DFT results

Al₅Pt₃Ti (space group Imm2), +3% uniaxial strain along [100]
functional: r²SCAN
density of states within about 0.2 eV of the Fermi level: 0.526 states/eV per atom
energy relative to the unstrained cell: 7.362 meV/atom
uniaxial stress, positive in tension: 4.905 GPa

Ru₃IrZr₂ (space group R3̄m), +0.75% biaxial strain in the (0001) plane
functional: WC
remark: doubtful: the average over energy may be far from the value at the Fermi level itself, and can even change the other way
density of states within about 0.2 eV of the Fermi level: 1.162 states/eV per atom

IrO2 (space group P42/mnm), +3.38% shear strain between [100] and [001]
functional: mBEEF
density of states within about 0.2 eV of the Fermi level: 0.479 states/eV per atom
energy relative to the unstrained cell: 4.748 meV/atom
shear stress: 4.263 GPa

BiBaF₆ (space group R3̄m), at 4 GPa
functional: r2SCAN+rVV10
density of states within about 0.2 eV of the Fermi level: 0.416 states/eV per atom

P₄Se₃ (tetraphosphorus triselenide) (space group R3̄m)
functional: HSE
density of states within about 0.2 eV of the Fermi level: 0.039 states/eV per atom

hexagonal FeGe (space group P6/mmm)
functional: LAK
density of states within about 0.2 eV of the Fermi level: 0.453 states/eV per atom
spin polarisation near the Fermi level: 2.58 %
largest spin moment on one atom: 2.526 μB
experimental value: ordered moment 1.7 μB (hexagonal, for Fe, neutron diffraction)

NiCu₅Cr₂ (space group I4/mmm), on the lattice of Cr2Co5Ni
functional: HSE
density of states within about 0.2 eV of the Fermi level: 0.180 states/eV per atom
spin polarisation near the Fermi level: 50.12 %
largest spin moment on one atom: 3.627 μB

FeB₂ (iron diboride) (space group P6/mmm)
functional: DFT-LDA
density of states within about 0.2 eV of the Fermi level: 0.699 states/eV per atom
mean Fermi velocity: 3.500 10⁵ m/s
largest spin moment on one atom: 0.000 μB

AlRu₄Nb₂Ti (space group R3̄m)
functional: r²SCAN
density of states within about 0.2 eV of the Fermi level: 0.359 states/eV per atom
shear modulus (Hill average): 120.1 GPa
Young's modulus (Hill average): 309.6 GPa
elastic constant C11: 402.4 GPa
elastic constant C12: 160.8 GPa
elastic constant C13: 171.5 GPa

W (space group P63/mmc)
functional: DFT-LDA
density of states within about 0.2 eV of the Fermi level: 1.002 states/eV per atom
mean Fermi velocity: 5.443 10⁵ m/s
energy relative to the Pm-3n structure: 411.4 meV/atom

ordered Mo₃Sn₀.₅Si₀.₅ (space group P4/mmm)
functional: GGA-PBEsol
density of states within about 0.2 eV of the Fermi level: 0.832 states/eV per atom
shear modulus (Hill average): 56.95 GPa
Young's modulus (Hill average): 158.3 GPa
elastic constant C11: 322.4 GPa
elastic constant C12: 192.7 GPa
elastic constant C13: 208.9 GPa

TaCr8 (space group I4/mmm)
functional: GGA-PBEsol
density of states within about 0.2 eV of the Fermi level: 0.626 states/eV per atom